DFT results

PBEsol+SOC predicts that rhombohedral BaSrTi<sub>2</sub>O<sub>6</sub> (No. 160) (-1% biaxial strain in the (0001) plane) has a strain energy of 2.902 meV per atom and a ⟨σ<sub>∥</sub>⟩ (tension positive) of -3.755 GPa.
PET-OMat-S (machine-learned potential) predicts that monoclinic Ti<sub>2</sub>HfMoC<sub>4</sub> (No. 10) (+3.6% uniaxial strain along [001], other dimensions held) has a strain energy of 20.57 meV per atom and a uniaxial stress (tension positive) of 16.34 GPa.
PET-OMat-S+D3(BJ) (machine-learned potential) predicts that ZrSnS4 (P3m1) (+4.5% shear strain between [1-100] and [0001]) has a strain energy of 1.015 meV per atom and a stress in shear of 0.260 GPa.
PET-OMAD-S (machine-learned potential) gives GaBP2 (R3m) (-1% biaxial strain in the (0001) plane) a strain energy of 2.085 meV per atom and a ⟨σ<sub>∥</sub>⟩ (tension positive) of -2.244 GPa.
PET-OMAD-S (machine-learned potential) gives La2Zr2O7 (Fd-3m) (-1.6% uniaxial strain along [001]) a strain energy of 1.636 meV per atom and a uniaxial stress (tension positive) of -2.392 GPa.
PBEsol+D3(BJ) predicts that zinc blende GaBi (+1.6% uniaxial strain along [001]) has a strain energy of 0.895 meV per atom and a uniaxial stress (tension positive) of 0.632 GPa.
DFT (PBE) predicts that orthorhombic MgZn<sub>2</sub>HgSe<sub>4</sub> (No. 25) (+1% biaxial strain in the (001) plane, other dimensions held) has a strain energy of 1.525 meV per atom and a ⟨σ<sub>∥</sub>⟩ (tension positive) of 1.012 GPa.
PBE+D3(BJ) gives monoclinic SbGaSe<sub>2</sub>Te (No. 6) (+4.5% uniaxial strain along [100], other dimensions held) (remark: doubtful) a strain energy of 0.692 meV per atom.
DFT-LDA gives MgZn3Se4 (P3m1) (+4.5% biaxial strain in the (0001) plane, other dimensions held) a strain energy of 38.23 meV per atom and a ⟨σ<sub>∥</sub>⟩ (tension positive) of 5.587 GPa.
Tersoff (force field) gives zinc-blende SiGe (F-43m) (+1.6% biaxial strain in the (110) plane, other dimensions held) a strain energy of 7.014 meV per atom and a ⟨σ<sub>∥</sub>⟩ (tension positive) of 3.187 GPa.
DFT (PBE) predicts that tetragonal Ba<sub>2</sub>HfS<sub>4</sub> (No. 139) (+1.5% biaxial strain in the (100) plane, other dimensions held) has a strain energy of 5.338 meV per atom and a ⟨σ<sub>∥</sub>⟩ (tension positive) of 1.967 GPa.
optB88-vdW gives ordered GaTe0.25Se0.25S0.5 (P3m1, no. 156) (+1% uniaxial strain along [1-100]) a strain energy of 0.483 meV per atom and a uniaxial stress (tension positive) of 0.640 GPa.
DFT (PBE) gives a two-dimensional structure of Zn<sub>2</sub>NBr (-2% biaxial strain in its plane) a strain energy of 8.631 meV per atom and a mean in-plane 2D stress (positive = tensile) of -2.644 N/m.
PET-OMat-S (machine-learned potential) gives tetragonal MnCo<sub>4</sub>Ni<sub>3</sub> (No. 115) (+3% biaxial strain in the (100) plane) a strain energy of 11.67 meV per atom and a ⟨σ<sub>∥</sub>⟩ (tension positive) of 5.162 GPa.
PET-OMAD-S (machine-learned potential) gives GaAlNP (Pmm2) (+0.75% uniaxial strain along [100]) a strain energy of 0.600 meV per atom and a uniaxial stress (tension positive) of 1.720 GPa.
PET-OMAD-S (machine-learned potential) predicts that monoclinic HfSnSi<sub>2</sub>O<sub>8</sub> (No. 3) (+2% biaxial strain in the (010) plane) has a strain energy of 6.710 meV per atom and a ⟨σ<sub>∥</sub>⟩ (tension positive) of 4.825 GPa.
DFT (PBEsol) gives rhombohedral Na<sub>2</sub>Nb<sub>3</sub>S<sub>6</sub> (No. 155) (+1% uniaxial strain along [0001]) a strain energy of 0.333 meV per atom and a uniaxial stress (tension positive) of 0.810 GPa.
CHGNet 0.3.0 (machine-learned potential) predicts that Cs<sub>2</sub>AgBiCl<sub>6</sub> double perovskite (-1.2% biaxial strain in the (111) plane) has a strain energy of 0.459 meV per atom and a ⟨σ<sub>∥</sub>⟩ (tension positive) of -0.201 GPa.
DFT (PBEsol) predicts that thortveitite-type Mg2As2O7 (C2/m) (+3% biaxial strain in the (010) plane) has a strain energy of 9.899 meV per atom and a ⟨σ<sub>∥</sub>⟩ (tension positive) of 4.432 GPa.
DFT-LDA predicts that orthorhombic ordered CaMg<sub>1.75</sub>Zn<sub>0.25</sub> (No. 38) (+2% biaxial strain in the (001) plane, other dimensions held) (remark: doubtful) has a strain energy of 5.842 meV per atom.
r2SCAN meta-GGA gives cubic Cs<sub>3</sub>AlF<sub>6</sub> (+1% uniaxial strain along [110], other dimensions held) a strain energy of 0.356 meV per atom and a uniaxial stress (tension positive) of 0.516 GPa.
DFT-LDA predicts that rhombohedral perovskite KNbO<sub>3</sub> (+1% biaxial strain in the (0001) plane) has a strain energy of 2.456 meV per atom and a ⟨σ<sub>∥</sub>⟩ (tension positive) of 3.116 GPa.
r2SCAN meta-GGA gives 2H delafossite CuAlO<sub>2</sub> (+1.2% biaxial strain in the (0001) plane) a strain energy of 3.213 meV per atom and a ⟨σ<sub>∥</sub>⟩ (tension positive) of 4.237 GPa.
DFT (PBE) predicts that B1 YN (+1.6% uniaxial strain along [110], other dimensions held) has a strain energy of 3.380 meV per atom and a uniaxial stress (tension positive) of 4.974 GPa.
DFT (PBE) gives monoclinic BaSbCl (No. 9) (+1% uniaxial strain along [010]) a strain energy of 0.119 meV per atom and a uniaxial stress (tension positive) of 0.111 GPa.
MACE-MPA-0 (machine-learned potential) gives monoclinic Mo<sub>12</sub>Pt<sub>2</sub>AgAl (No. 10) (-1% biaxial strain in the (010) plane) a strain energy of 4.626 meV per atom and a ⟨σ<sub>∥</sub>⟩ (tension positive) of -4.820 GPa.
DFT (PBE) predicts that cubic perovskite LaAlO<sub>3</sub> (+4.5% biaxial strain in the (111) plane) has a strain energy of 55.07 meV per atom and a ⟨σ<sub>∥</sub>⟩ (tension positive) of 16.47 GPa.
DFT (PBEsol) gives rhombohedral Al<sub>2</sub>CS (No. 160) (-1% uniaxial strain along [1-100]) a strain energy of 0.910 meV per atom and a uniaxial stress (tension positive) of -1.891 GPa.
DFT (PBEsol) gives rhombohedral In<sub>5</sub>Sb<sub>4</sub>Bi (No. 160) (+1.5% uniaxial strain along [0001]) a strain energy of 1.536 meV per atom and a uniaxial stress (tension positive) of 0.912 GPa.
MACE-MPA-0+D3(BJ) (machine-learned potential) predicts that Mo2SSe2Te (P3m1) (+1.5% biaxial strain in the (0001) plane) has a strain energy of 5.023 meV per atom and a ⟨σ<sub>∥</sub>⟩ (tension positive) of 2.496 GPa.
DFT-LDA predicts that SnPbSeTe (P4/mmm) (-3% uniaxial strain along [001]) has a strain energy of 13.23 meV per atom and a uniaxial stress (tension positive) of -5.178 GPa.
SevenNet-0 (machine-learned potential) gives orthorhombic KBiHf<sub>2</sub>O<sub>6</sub> (No. 25) (+1.5% uniaxial strain along [010]) a strain energy of 1.665 meV per atom and a uniaxial stress (tension positive) of 2.428 GPa.